Simulation summary

formula, space group, system, method, remark, result
Al3CuFe2, P4/mmm, [110] axis strained uniaxially by -0.75%, DFT-r2SCAN, -, net spin moment 0.01 μB/atom
GaO, Immm, at 8 GPa, evGW0@r2SCAN, -, computed smallest direct gap 4.397 eV
Sr2NiI6, C2/m, -, DFT-HSE06, doubtful: it includes the strain energy of another functional's geometry, formation enthalpy -1.47 eV per atom
Mo2TaN3, R32, -, DFT (LDA), doubtful: it includes the strain energy of another functional's geometry, MoN–TaN mixing energy (P-6m2 endmembers as reference) -4.500 meV per atom
Au2SiSe3, Imm2, -, AM05, -, computed energy band gap 0.00 eV
In3HfN4, Pm-3m, -0.8% equibiaxial strain in (110), DFT-PBEsol, -, volume 12.6 Å3/atom
HfPt2Ni, I4/mmm, -, DFT-PBEsol, -, resistivity–mean free path product in the basal plane 15.27 10⁻¹⁶ Ω m²; ρ × λ parallel to the c axis 14.05 10⁻¹⁶ Ω m²
AlZn2Ca, R-3m, -, DFT-r2SCAN, -, "N(E) within ~0.2 eV of EF 0.401 states/eV per atom; average band velocity magnitude at EF 7.523 10⁵ m/s; Drude ħω_p (rms average over x, y and z) 5.857 eV; Drude plasma frequency for light polarized in the basal plane 6.352 eV; c-axis Drude plasma frequency 4.715 eV; orientationally averaged ρλ figure of merit 12.32 10⁻¹⁶ Ω m²"
VZrC2, P6_3/mmc, -, MACE-MPA-0 (machine-learned potential), doubtful: it relaxed to a cell whose proportions differ from the given one's by over 8%, single-crystal elastic constant C44 174.8 GPa; Hill-averaged Poisson ratio 0.272; longitudinal sound velocity vl (polycrystalline) 8.719 km/s; isotropic aggregate VS 4.878 km/s; θD from the mean sound velocity 731.0 K
Zn2Cu4Si2Se5S3, P1, strained +4.5% in shear between [001] and [100], DFT-PBEsol, doubtful, mean high-frequency relative permittivity 8.813; mean long-wavelength refractive index 2.969
WFePb2O6, Fm-3m, -, PBEsol+SOC, -, N(E) within ~0.2 eV of EF 0.241 states/eV per atom; max. atomic spin moment ms 3.688 μ_B; maximum absolute site-resolved orbital moment m_orb 0.094 μ_B
Sn8Rh3Ru, P422, -, SevenNet-0 (machine-learned potential), -, K0 104 GPa